formula; symmetry; system; theory; calculated band gap [eV]
Pd6CuZn2; Fmmm; (100) surface, 6.0 Å film; HSE06; 0.00
Hf3Ir3Co3AlIn2; Imm2, No. 44; -; HSE06; 0.00
strontium nitride hydride; Fd-3m, No. 227; -; PBEsol; 1.61
Pd2Au5AgHg; Cm, No. 8; -; r²SCAN; 0.00
CaSbO4(100) slab; P-1, No. 2; 15.4 Å thick film; HSE06; 4.07
Sc3Se2S; Immm, No. 71; -; HSE06; 0.00
ZrTi2V2N5; I4/mmm, No. 139; -; HSE06; 0.00
IrPTe; -; (100) surface slab, with a thickness of about 10 Å, orientation given in the ordered crystal's own axes; rMGGAC; 0.00